Calculated properties

HISS predicts that TaMn(110) surface (space group Pm-3m) (8.6 Å film) has an electronic density of states near the Fermi level (within about 0.2 eV) of 0.339 states/eV per atom, a spin polarization near EF of -33.50 % and a maximum atom-resolved spin moment of 3.703 μ_B.
PBEsol+SOC gives a (110)-cut slab of RhPt4 (about 9 Å thick ({210} on the underlying cubic axes)) an electronic density of states near the Fermi level (within about 0.2 eV) of 1.617 states/eV per atom.